Calculations on an In atom (bonded to 5 O; to 6 O without the defect; 2.58 Å from the defect) at an O vacancy holding one H (charge -1; as H on metal; the missing O was bonded to 2 In and 1 Zn; nearest metals In at 1.9 Å, In at 2.0 Å, In at 2.6 Å, Ga at 3.2 Å and Ga at 3.3 Å) in InGaZnO4 quenched into the amorphous state at 270 K ps⁻¹ with LAK on r²SCAN geometries (remark: such values missed their lab check, which had only other elements; a learned potential made the glass; metals trap two of the electrons, and in HSE06 such forms are almost never as stable as charge +1; includes a lasting rearrangement of the glass) yield a C_Q(¹¹⁵In) of 156 MHz.